W(110) with one threefold-site O atom per two top-layer W atoms (2×1 periodicity), surface W atom (bonded to O, H and 10 W; 1.2 Å below the adsorbate-free surface's top heavy atom) beside the adsorbed product of the step MeOH → OMe* + H* (MeOH dissociates at a bond to H), adsorbed at an areal density of 0.88/nm² / RPBE ΔSCF on r2SCAN+rVV10 geometries (remark: its lab check passed, but had no case like this; the product may have lower forms) / EB(W 4f7/2) (EF = 0, calibrated to one experimental line): 31.55 eV / binding energy offset of the tungsten 4f7/2 photoemission peak from the substrate's own peak: 0.16 eV
elementary step Ir(CH2CHCH2)3* → Ir(CH2CHCH2)2(CH2CCH2)* + H* on O-covered Ir(211) with 7.7 preadsorbed O atoms per nm², lateral cell area: 1.82 nm² / r2SCAN+rVV10//rev-vdW-DF2 (remark: the same calculation in rev-vdW-DF2 missed its lab check on clean surfaces' barriers; it binds differently on the clean surface) / TS energy shift, covered minus clean surface, gas-referenced: 2.96 eV
molybdenum (space group Im-3m), random substitution of molybdenum by chromium, concentration of 25.0 per 100 lattice sites, magnetic moments initialized parallel, no lattice vibrations, isotropic average, spin-up and spin-down channels conducting in parallel / PBEsol + Kubo-Greenwood (remark: spin mixing could raise it; functionals differ widely on it; from only two cells) / electrical resistivity in the T → 0 limit: 3.5 uOhm cm / residual resistivity per unit defect concentration: 0.14 μΩ cm per % of sites
Al-Mo compound Al8Mo3 (space group C2/m), Mo vacancy defect adjacent to interstitial N, V_Mo on Wyckoff 4i, β = 101° / PBEsol (remark: not checked against measurements) / formation energy relative to the most stable N site in the extreme Al-rich limit, where a native defect has zero formation energy: 0.00 eV / formation energy relative to the most stable N site in the extreme Mo-rich limit, where a native defect has zero formation energy: 2.39 eV / defect formation energy relative to the lowest-energy N site, with chemical potentials halfway between their extremes: 1.17 eV
bare GaAs(111)B-(2×2), reaction PH2C(CH3)3(g) → PHC(CH3)3* + H* (dissociative adsorption) at two atoms of one trimer (bare As and bare As), lateral cell area of 1.66 nm² / r2SCAN+rVV10 / transition-state interatomic distance of the P–As bond made in the reaction: 2.67 angstrom / transition-state interatomic distance of the H–As bond made in the reaction: 1.56 angstrom / R(P-H) in the transition-state geometry, bond broken: 2.41 angstrom / lower bound on the imaginary frequency of the transition state: 460 cm⁻¹
reorganized amorphous SiO2 surface with free OH sites after HF adsorption to a coverage of 4.1 nm⁻², A = 1.45 nm² per surface cell / RPBE//r2SCAN+rVV10 (remark: a rebuilt layer, which a real surface needn't reach; one patch of a glass that a learned potential made) / vacuum potential energy step change from the unmodified surface, relative to the deep-slab potential: -0.21 eV
zincite (zinc monoxide), interstitial Li adjacent to Ag on the Zn site, charge +1, spin 1/2, about Cs symmetry, nucleus: Zn with 4 O at 1.95 to 1.99 Å, 2.97 Å from the atom with the most spin, mean of 2 alike / PBEsol on HSE06 geometries (remark: the isotropic part lacks core polarization) / ⁶⁷Zn Fermi contact parameter a: -5.19 MHz / ⁶⁷Zn dipolar hyperfine coupling T (A∥ = a_iso + 2T): -1.25 MHz
rutile titanium(IV) oxide (space group P42/mnm), Mn on the Ti site, charge -1, spin 2, about D2h symmetry, nucleus: O with 2 Ti at 1.89 to 1.98 Å and 1 Mn at 1.95 Å, 1.95 Å from the atom with the most spin, mean of 4 alike / PBEsol on HSE06 geometries / ¹⁷O A_iso: -1.31 MHz / anisotropic ¹⁷O hyperfine coupling constant b (A∥ = a + 2b): 1.60 MHz / ¹⁷O CQ: -2.92 MHz / Voronoi spin population of the atom: 0.025 electrons